| crystal | space group | case | functional | remark | result |
|---|---|---|---|---|---|
| Ta4Al | I4/m, #87 | - | optB88-vdW | - | mean density of states in a window of roughly ±0.2 eV centred on E_F 0.909 states/eV per atom |
| Sc3Co | P63/mmc, #194 | fixed Sc3Sn cell | PBEsol+SOC | doubtful: the cells may be in different spin or electronic states, so their differences needn't come from the stated change | mean density of states in a window of roughly ±0.2 eV centred on E_F 1.727 states/eV per atom |
| CoCuPd8 | Cmmm | - | PBEsol+SOC | - | mean density of states in a window of roughly ±0.2 eV centred on E_F 1.584 states/eV per atom; largest atomic spin magnetic moment 2.111 μB; maximum absolute local orbital moment 0.160 μB |
| ScHf2N3 | P-3m1, #164 | - | DFT-PBEsol | - | mean density of states in a window of roughly ±0.2 eV centred on E_F 0.249 states/eV per atom; polycrystalline shear modulus in the Voigt-Reuss-Hill approximation 178.9 GPa; Hill Young's modulus E_H 435.6 GPa; elastic tensor component C11 489.6 GPa; elastic tensor component C12 133.8 GPa; elastic tensor component C13 150.9 GPa |
| Zr4CN3 | R-3m, #166 | external pressure of 9 GPa | DFT-PBEsol | - | mean density of states in a window of roughly ±0.2 eV centred on E_F 0.289 states/eV per atom |
| YCu6Sb | P4/mmm, #123 | - | HISS | - | mean density of states in a window of roughly ±0.2 eV centred on E_F 0.326 states/eV per atom |
| Hf3SnH | Pm-3m, #221 | - | PBEsol+SOC | - | mean density of states in a window of roughly ±0.2 eV centred on E_F 0.931 states/eV per atom |
| V4Mo | R-3m, #166 | external pressure of 4 GPa | r2SCAN+SOC | - | mean density of states in a window of roughly ±0.2 eV centred on E_F 1.343 states/eV per atom |
| PdCuS2 | Pmna, #53 | - | DFT-r2SCAN | - | mean density of states in a window of roughly ±0.2 eV centred on E_F 0.280 states/eV per atom |
| BaCu2As2 | P4/mmm, #123 | - | vdW-DF2 | - | mean density of states in a window of roughly ±0.2 eV centred on E_F 0.464 states/eV per atom |
| Mg2Cu3P | R-3m | - | r2SCAN-L | - | mean density of states in a window of roughly ±0.2 eV centred on E_F 0.263 states/eV per atom |
| Cr6AlSi | P4/mmm, #123 | - | r2SCAN+SOC | doubtful | mean density of states in a window of roughly ±0.2 eV centred on E_F 0.513 states/eV per atom; largest atomic spin magnetic moment 2.597 μB; maximum absolute local orbital moment 0.012 μB |
| CaRh2TlSn | I4mm, #107 | external pressure of 5 GPa | DFT-PBEsol | - | mean density of states in a window of roughly ±0.2 eV centred on E_F 0.413 states/eV per atom |
| TaF4 (tantalum tetrafluoride) | I4/mmm, #139 | - | DFT (LDA) | - | mean density of states in a window of roughly ±0.2 eV centred on E_F 0.544 states/eV per atom |
| WNi2 | P6/mmm, #191 | - | LAK | - | mean density of states in a window of roughly ±0.2 eV centred on E_F 0.749 states/eV per atom; average band velocity magnitude at E_F 4.327 10⁵ m/s |
| Hf2Ta2C3 | I4/mmm, #139 | - | AM05 | - | mean density of states in a window of roughly ±0.2 eV centred on E_F 0.554 states/eV per atom |
| NbTi2SiC4 | P3m1 | - | DFT-PBEsol | - | mean density of states in a window of roughly ±0.2 eV centred on E_F 0.452 states/eV per atom; polycrystalline shear modulus in the Voigt-Reuss-Hill approximation 64.89 GPa; Hill Young's modulus E_H 174.3 GPa; elastic tensor component C11 292.3 GPa; elastic tensor component C12 133.0 GPa; elastic tensor component C13 126.3 GPa |
| CdAg | I41/amd | - | WC | - | mean density of states in a window of roughly ±0.2 eV centred on E_F 0.275 states/eV per atom |
| Rb2PdF5 | P4/mmm, #123 | external pressure of 5 GPa | DFT-PBEsol | - | mean density of states in a window of roughly ±0.2 eV centred on E_F 0.063 states/eV per atom |
| Ga5N3P2 | R-3m, #166 | - | DFT (LDA) | - | mean density of states in a window of roughly ±0.2 eV centred on E_F 0.228 states/eV per atom |
| Ba3Sr | P4/mmm, #123 | - | DFT (LDA) | doubtful: the average over energy may be far from the value at the Fermi level itself, and can even change the other way | mean density of states in a window of roughly ±0.2 eV centred on E_F 1.188 states/eV per atom |
| MoPt2Zn | P4/mmm | - | DFT-r2SCAN | - | mean density of states in a window of roughly ±0.2 eV centred on E_F 0.508 states/eV per atom; average band velocity magnitude at E_F 4.979 10⁵ m/s |
| Nb4MoAl | P4/mmm, #123 | - | r2SCAN+rVV10 | - | mean density of states in a window of roughly ±0.2 eV centred on E_F 0.553 states/eV per atom |
| CdCaTe2 | P4/mmm | - | DFT-HSE06 | - | mean density of states in a window of roughly ±0.2 eV centred on E_F 0.182 states/eV per atom; average band velocity magnitude at E_F 3.717 10⁵ m/s |
| Ge3C | R-3m, #166 | - | DFT-PBEsol | - | mean density of states in a window of roughly ±0.2 eV centred on E_F 0.129 states/eV per atom; polycrystalline shear modulus in the Voigt-Reuss-Hill approximation 57.46 GPa; Hill Young's modulus E_H 142.9 GPa; elastic tensor component C11 160.3 GPa; elastic tensor component C12 50.27 GPa; elastic tensor component C13 48.90 GPa |
| IrO2 (iridium dioxide) | P42/mnm, #136 | - | WC | - | mean density of states in a window of roughly ±0.2 eV centred on E_F 0.477 states/eV per atom |
| K2AgAuTe2 | P-6m2, #187 | - | DFT-PBEsol | - | mean density of states in a window of roughly ±0.2 eV centred on E_F 0.029 states/eV per atom; polycrystalline shear modulus in the Voigt-Reuss-Hill approximation 15.57 GPa; Hill Young's modulus E_H 39.75 GPa; elastic tensor component C11 86.02 GPa; elastic tensor component C12 46.43 GPa; elastic tensor component C13 10.56 GPa |
| HfV2Al4 | I4/mmm | on the lattice of HfV2Ga4 | DFT-PBEsol | - | mean density of states in a window of roughly ±0.2 eV centred on E_F 0.459 states/eV per atom |
| LaSi2Al2 | I4/mmm | on the lattice of LaGa2Al2 | SCAN | - | mean density of states in a window of roughly ±0.2 eV centred on E_F 0.507 states/eV per atom |
| SrHfIr2Al | I-4m2, #119 | - | DFT-r2SCAN | - | mean density of states in a window of roughly ±0.2 eV centred on E_F 0.506 states/eV per atom; directionally averaged bare plasma frequency 3.658 eV; intraband plasma energy for polarisation parallel to the basal plane 3.584 eV; free-carrier plasma energy in the c direction 3.801 eV; direction-averaged ρλ 17.97 10⁻¹⁶ Ω m²; basal-plane ρλ 19.37 10⁻¹⁶ Ω m² |
| MgScTi | P4/nmm, #129 | fixed MgScZr cell | DFT-PBEsol | - | mean density of states in a window of roughly ±0.2 eV centred on E_F 1.472 states/eV per atom; directionally averaged bare plasma frequency 3.266 eV; intraband plasma energy for polarisation parallel to the basal plane 3.692 eV; free-carrier plasma energy in the c direction 2.175 eV; direction-averaged ρλ 13.48 10⁻¹⁶ Ω m²; basal-plane ρλ 10.60 10⁻¹⁶ Ω m² |
| W2IrPt | Cmmm, #65 | - | DFT (LDA) | - | mean density of states in a window of roughly ±0.2 eV centred on E_F 0.581 states/eV per atom; average band velocity magnitude at E_F 4.891 10⁵ m/s |